First-principles data

1. HfSe4 [P4/mcc]: r²SCAN electronic density of states near the Fermi level (within about 0.4 eV) 0.112 states/eV per atom, G_Hill 33.61 GPa, E_VRH 80.42 GPa, elastic tensor component C11 110.1 GPa, elastic tensor component C12 26.15 GPa, elastic tensor component C13 2.80 GPa
2. Mg₂ZrPt₃ [#164], V_Mg (q = 0) center (site 1 of 3), 36-atom simulation cell: OFR2 electronic density of states near the Fermi level (within about 0.4 eV) 0.502 states/eV per atom
3. Ti6Rh7Al16 [Fm-3m], Ni substituting for Rh (site 1 of 2), 1 in 7: r2SCAN+rVV10 electronic density of states near the Fermi level (within about 0.4 eV) 0.468 states/eV per atom
4. Cu₄Ge₂SeSTe₄ [#8]: PBEsol electronic density of states near the Fermi level (within about 0.4 eV) 0.297 states/eV per atom, alloy formation enthalpy from the Imm2 parent compounds Cu₂GeSeTe₂ and Cu₂GeSTe₂ 1.277 meV atom⁻¹
5. Pt₂Co₂SiGe [#99]: r2SCAN+rVV10 electronic density of states near the Fermi level (within about 0.4 eV) 0.555 states/eV per atom, spin polarisation in the vicinity of the Fermi level -66.89 %, maximum spin magnetic moment on a single atom 1.011 Bohr magnetons
6. Y₄PdGa₁₂ [#229], V_Y (q = 0) center, 34-atom simulation cell: HSE06 electronic density of states near the Fermi level (within about 0.4 eV) 0.280 states/eV per atom
7. In3Ga3P2Sb4 [Cm], Al substituting for In (site 3 of 3), 1 in 9: PBEsol electronic density of states near the Fermi level (within about 0.4 eV) 0.116 states/eV per atom
8. hexagonal TaB₂, Y_Ta center, 4.17% Y substitution: r2SCAN-L (remark: doubtful: the k-mesh, or the interpolation on it, may be too coarse) electronic density of states near the Fermi level (within about 0.4 eV) 0.306 states/eV per atom
9. NbRu2Al [Fm-3m]: SCAN electronic density of states near the Fermi level (within about 0.4 eV) 0.064 states/eV per atom
10. double perovskite Ba₂LiOsO₆, V_Ba (q = 0) center, 40-atom simulation cell: TM electronic density of states near the Fermi level (within about 0.4 eV) 0.420 states/eV per atom
11. Y2Co12P7 [P-6], Se substituting for P (site 1 of 3), 1 in 14: r²SCAN (remark: doubtful: the cells may differ in a second way, such as a distortion that only some of them made, so their differences needn't come from the stated change) electronic density of states near the Fermi level (within about 0.4 eV) 0.473 states/eV per atom, spin polarisation in the vicinity of the Fermi level 20.40 %, total magnetic moment per cell 12.53 Bohr magnetons, maximum spin magnetic moment on a single atom 1.263 Bohr magnetons
12. Hf₆NbC₄N₃ [#8]: SG4 electronic density of states near the Fermi level (within about 0.4 eV) 0.213 states/eV per atom
13. ZnGa₈Al₂ [#65], Sn_Al center, 1 in every 6 substituted: PBEsol (remark: doubtful: it relaxed to a cell whose proportions differ from the given one's by over 8%) electronic density of states near the Fermi level (within about 0.4 eV) 0.384 states/eV per atom
14. B2 TiRu: r²SCAN electronic density of states near the Fermi level (within about 0.4 eV) 0.249 states/eV per atom
15. PdPt₅AlIn [#71]: PBEsol electronic density of states near the Fermi level (within about 0.4 eV) 0.665 states/eV per atom, G_Hill 82.41 GPa, E_VRH 221.0 GPa, highest phonon frequency at q = 0 for the cell used in the calculation 221.2 cm-1, alloy formation enthalpy from the Fm-3m parent compounds Pd₆AlIn and Pt₆AlIn -4.591 meV atom⁻¹, Poisson's ratio (Voigt–Reuss–Hill average) 0.341
16. Ti10Si7 [P-31m], As substituting for Si (12-fold site), 1 in 14: LDA electronic density of states near the Fermi level (within about 0.4 eV) 0.723 states/eV per atom
17. TiPt₂SSe₅ [#156], I_S center, 1 in every 4 substituted: LDA electronic density of states near the Fermi level (within about 0.4 eV) 0.404 states/eV per atom
18. Ti₅Si₃ [#193], Ni_Ti center (15-fold site), 1 in every 20 substituted: r²SCAN electronic density of states near the Fermi level (within about 0.4 eV) 0.683 states/eV per atom
19. Na16Ba6N [Im-3m], neutral Ba vacancy, 46-atom cell: PBEsol electronic density of states near the Fermi level (within about 0.4 eV) 0.752 states/eV per atom
20. Y₂CrMoCSi₂ [#8], W_Cr center, 1 in every 4 substituted: BEEF-vdW electronic density of states near the Fermi level (within about 0.4 eV) 0.407 states/eV per atom
21. MgSn₄Se₅ [#12]: HSE06 electronic density of states near the Fermi level (within about 0.4 eV) 0.039 states/eV per atom
22. Y₂TiPd₉ [#123], Pd_Y (q = 0) center, 24-atom simulation cell: r2SCAN+D3(BJ)-ATM electronic density of states near the Fermi level (within about 0.4 eV) 0.564 states/eV per atom
23. Hf₇TiC₈ [#12]: LDA electronic density of states near the Fermi level (within about 0.4 eV) 0.153 states/eV per atom
24. PtIn₆ [#123], V_Pt (q = 0) center, 28-atom simulation cell: LDA electronic density of states near the Fermi level (within about 0.4 eV) 0.477 states/eV per atom
25. Sn₃Bi₆Sb₂As [#12]: LDA electronic density of states near the Fermi level (within about 0.4 eV) 0.548 states/eV per atom
26. HfZr₅NbN₇ [#160], Hf_Zr (q = 0) center (site 4 of 5), 42-atom simulation cell: BLYP electronic density of states near the Fermi level (within about 0.4 eV) 0.347 states/eV per atom
27. Nb₃CN₂ [#155], Ta_Nb center (site 1 of 2), 1 in every 24 substituted: PBEsol electronic density of states near the Fermi level (within about 0.4 eV) 0.356 states/eV per atom
28. BaMg₂AgSi [#107], V_Ag (q = 0) center, 25-atom simulation cell: r²SCAN electronic density of states near the Fermi level (within about 0.4 eV) 0.430 states/eV per atom
29. Sr2Pt4Zn3In [P-4m2]: HISS electronic density of states near the Fermi level (within about 0.4 eV) 0.268 states/eV per atom
30. Mn₄Fe₂GeSi [#115], As_Ge center, 1 in every 4 substituted: r²SCAN (remark: doubtful: the run may have ended in a false, metastable or unconverged electronic or spin state) electronic density of states near the Fermi level (within about 0.4 eV) 0.647 states/eV per atom, spin polarisation in the vicinity of the Fermi level -4.32 %, total magnetic moment per cell 64.92 Bohr magnetons, maximum spin magnetic moment on a single atom 3.388 Bohr magnetons
31. Cr₄SnSe₈ [#216], V_Cr (q = 0) center, 26-atom simulation cell: LDA electronic density of states near the Fermi level (within about 0.4 eV) 0.324 states/eV per atom, spin polarisation in the vicinity of the Fermi level 71.54 %, total magnetic moment per cell 17.29 Bohr magnetons, maximum spin magnetic moment on a single atom 3.174 Bohr magnetons
32. Y2TaPt4Ge3 [C222], In substituting for Ge (5-fold site), 1 in 9: HSE12s electronic density of states near the Fermi level (within about 0.4 eV) 0.463 states/eV per atom